Simulation summary

Compound	Space group	Case	Method	Remark	Lowest q = 0 optical phonon frequency ν$_{opt}$ (minus sign if imaginary) [1/cm]
Bi2RuFeO6	R-3m	-	MACE-MPA-0 (machine-learned potential)	-	-210.5
SrB$_6$	No. 221	uniaxial strain ε = -2.25% along [110]	DFT (r2SCAN)	-	157.9
Zn$_6$ZrY$_5$	No. 71	-	PET-MAD-S 1.6 (machine-learned potential)	-	51.25
VLi$_3$SSe$_3$	No. 160	-	SevenNet-0 (machine-learned potential)	-	59.25
InCoCa	No. 62	-	DFT-PBEsol	-	69.76
Al$_3$Rh$_3$PtCo	No. 99	-	hybrid DFT (HSE06)	-	80.65
In2GaAl2P5	I-4m2	-	DFT-PBEsol	-	58.21
MnFeAu4Ga2	P4/mmm	-	DFT-PBEsol	-	-28.58
Sr$_2$SiPtO$_6$	No. 87	-	DFT-PBEsol	-	76.09
NbMn$_2$NiO$_6$	No. 1	-	CHGNet 0.3.0 (machine-learned potential)	-	111.8
W$_3$ZrO$_8$	No. 8	-	MACE-MPA-0 (machine-learned potential)	doubtful: it relaxed to a cell whose proportions differ from the given one's by over 8%	76.71
C32H30O8S2	P-1	at 2 GPa	PET-OMAD-S+D3(BJ) (machine-learned potential)	-	45.43